Calculated properties

When C6H6MnN4S2 in P21/c is calculated with r²SCAN+rVV10, the average Mn Bader charge is 1.56 e, the average C Bader charge is 0.51 e, the average N Bader charge is -1.44 e, the average H Bader charge is 0.12 e and the average S Bader charge is 0.22 e.
We ran r²SCAN+U on Ni$_3$CoF$_8$ in C222 and found that its opposite-spin valence band edge below the VBM is 0.69 eV and its spin splitting between the conduction band edges is 0.01 eV.
When AgPSe$_2$ in P2$_1$2$_1$2$_1$ is calculated with r²SCAN + spin-orbit coupling, the spin splitting of the valence band is 5 meV, the conduction-band spin splitting Δ$_c$ is 5 meV and the spin-splitting coefficient α for conduction electrons is 0.09 eV Å.
We ran DFT-r2SCAN on Ba$_2$Zn$_4$InGe$_3$ in P$\bar{4}$m2 and found that its shortest Zn–Ge distance is 2.56 angstrom, its shortest Zn–In distance is 2.74 angstrom and its shortest Ba–Ge distance is 3.42 angstrom.